Computed values

DFT-r2SCAN gives bcc barium an electronic DOS in a window of about ±0.2 eV centered on the Fermi energy of 1.241 states/eV per atom, an average electron speed at the Fermi level of 3.937 10⁵ m/s, a direction-averaged Drude plasma frequency of 2.888 eV and a direction-averaged ρλ of 25.63 10⁻¹⁶ Ω m². DFT-PBEsol predicts that TiMoN (I-4m2) has an electronic DOS in a window of about ±0.2 eV centered on the Fermi energy of 0.549 states/eV per atom, a shear modulus (VRH average) of 121.2 GPa, an E_Hill of 311.0 GPa, an elastic stiffness coefficient c11 of 508.9 GPa, an elastic stiffness coefficient c12 of 144.7 GPa and an elastic stiffness coefficient c13 of 154.3 GPa. DFT-PBE predicts that Al3Ag (P4/mmm) has an electronic DOS in a window of about ±0.2 eV centered on the Fermi energy of 0.320 states/eV per atom and an average electron speed at the Fermi level of 10.95 10⁵ m/s. DFT-PBEsol gives LaAs (lanthanum arsenide) (Fm-3m) (with the lattice vectors of LaP) (remark: doubtful) an electronic DOS in a window of about ±0.2 eV centered on the Fermi energy of 0.129 states/eV per atom. DFT-PBEsol gives K (potassium) (Im-3m) (under biaxial strain of -2.4% in the (110) plane) an electronic DOS in a window of about ±0.2 eV centered on the Fermi energy of 0.730 states/eV per atom, an average electron speed at the Fermi level of 8.326 10⁵ m/s, a direction-averaged Drude plasma frequency of 4.267 eV, a direction-averaged ρλ of 21.44 10⁻¹⁶ Ω m², a ΔE vs. the undeformed cell of 1.563 meV per atom and a mean in-plane normal stress in the tension-positive convention of -0.172 GPa. When unstrained K (Im-3m) is measured, the plasma energy is 3.84 eV (300 K, extrapolated from infrared, Drude fit from infrared). DFT-PBE gives AgCuSn2 (P-3m1) an electronic DOS in a window of about ±0.2 eV centered on the Fermi energy of 0.360 states/eV per atom and an average electron speed at the Fermi level of 10.23 10⁵ m/s. PW91 gives δ′-LiAl3 an electronic DOS in a window of about ±0.2 eV centered on the Fermi energy of 0.326 states/eV per atom, an average electron speed at the Fermi level of 11.58 10⁵ m/s, a shear modulus (VRH average) of 39.49 GPa, an E_Hill of 97.80 GPa, an elastic stiffness coefficient c11 of 120.8 GPa and an elastic stiffness coefficient c12 of 33.03 GPa. DFT-PBE gives LaZn (Pm-3m) (biaxially strained by -1.5% in the (110) plane, cell otherwise fixed) an electronic DOS in a window of about ±0.2 eV centered on the Fermi energy of 0.973 states/eV per atom and an average electron speed at the Fermi level of 4.589 10⁵ m/s. DFT-r2SCAN predicts that AsAlNP (Pmm2) (on the lattice of GaAlNP) has an electronic DOS in a window of about ±0.2 eV centered on the Fermi energy of 0.250 states/eV per atom, an average electron speed at the Fermi level of 6.420 10⁵ m/s, a direction-averaged Drude plasma frequency of 4.597 eV and a direction-averaged ρλ of 17.27 10⁻¹⁶ Ω m². DFT (LDA) predicts that Ni2B (I4/mcm) has an electronic DOS in a window of about ±0.2 eV centered on the Fermi energy of 0.579 states/eV per atom. DFT-r2SCAN predicts that MgSc (Pm-3m) (with the lattice vectors of MgLa) has an electronic DOS in a window of about ±0.2 eV centered on the Fermi energy of 1.247 states/eV per atom, an average electron speed at the Fermi level of 3.667 10⁵ m/s, a direction-averaged Drude plasma frequency of 3.929 eV and a direction-averaged ρλ of 13.36 10⁻¹⁶ Ω m². vdW-DF-C09 predicts that ScSe (scandium monoselenide) (Fm-3m) (with the lattice vectors of ScS) has an electronic DOS in a window of about ±0.2 eV centered on the Fermi energy of 0.473 states/eV per atom and an average electron speed at the Fermi level of 7.863 10⁵ m/s. DFT (LDA) predicts that YNi2Si2 (I4/mmm) has an electronic DOS in a window of about ±0.2 eV centered on the Fermi energy of 0.598 states/eV per atom. DFT-r2SCAN predicts that VNbC (P3m1) (with the lattice vectors of TaNbC) has an electronic DOS in a window of about ±0.2 eV centered on the Fermi energy of 0.464 states/eV per atom, a shear modulus (VRH average) of 77.86 GPa, an E_Hill of 194.2 GPa, an elastic stiffness coefficient c11 of 291.3 GPa, an elastic stiffness coefficient c12 of 76.51 GPa and an elastic stiffness coefficient c13 of 44.11 GPa. DFT (LDA) predicts that HfMoN (P3m1) has an electronic DOS in a window of about ±0.2 eV centered on the Fermi energy of 0.296 states/eV per atom and an average electron speed at the Fermi level of 5.964 10⁵ m/s. DFT-PBEsol gives ScAuGe (P63mc) (under biaxial strain of +1% in the (0001) plane) (remark: doubtful) an electronic DOS in a window of about ±0.2 eV centered on the Fermi energy of 0.188 states/eV per atom. DFT (LDA) gives LaAuGe (P63mc) (P = 1.5 GPa) (remark: doubtful) an electronic DOS in a window of about ±0.2 eV centered on the Fermi energy of 0.280 states/eV per atom. DFT-PBEsol predicts that famatinite Cu3SbS4 (I-42m) (+0.75% shear, axes [110] and [001]) has an electronic DOS in a window of about ±0.2 eV centered on the Fermi energy of 0.265 states/eV per atom, a ΔE vs. the undeformed cell of 0.131 meV per atom and a τ_shear of 0.291 GPa. LAK predicts that HfTi2N3 (I4/mmm) has an electronic DOS in a window of about ±0.2 eV centered on the Fermi energy of 0.346 states/eV per atom. RPBE predicts that rock-salt NbC (Fm-3m) has an electronic DOS in a window of about ±0.2 eV centered on the Fermi energy of 0.377 states/eV per atom, an average electron speed at the Fermi level of 7.913 10⁵ m/s, a direction-averaged Drude plasma frequency of 7.358 eV and a direction-averaged ρλ of 7.287 10⁻¹⁶ Ω m². PBEsol+SOC gives B2 ScRu an electronic DOS in a window of about ±0.2 eV centered on the Fermi energy of 0.913 states/eV per atom and an average electron speed at the Fermi level of 5.154 10⁵ m/s. DFT-PBEsol predicts that TiCd (P4/nmm) (under biaxial strain of +1% in the (001) plane) has an electronic DOS in a window of about ±0.2 eV centered on the Fermi energy of 0.645 states/eV per atom, an average electron speed at the Fermi level of 3.407 10⁵ m/s, a direction-averaged Drude plasma frequency of 4.204 eV, a ħω_p,ab of 4.386 eV, a bare c-axis plasma frequency ωp,c of 3.812 eV and a direction-averaged ρλ of 15.06 10⁻¹⁶ Ω m². DFT-PBE gives B2 IrAl (under biaxial strain of -0.5% in the (001) plane) (remark: doubtful) an electronic DOS in a window of about ±0.2 eV centered on the Fermi energy of 0.245 states/eV per atom and an average electron speed at the Fermi level of 3.822 10⁵ m/s. DFT-PBEsol gives W7Ti (Pm-3) (remark: doubtful) an electronic DOS in a window of about ±0.2 eV centered on the Fermi energy of 0.746 states/eV per atom.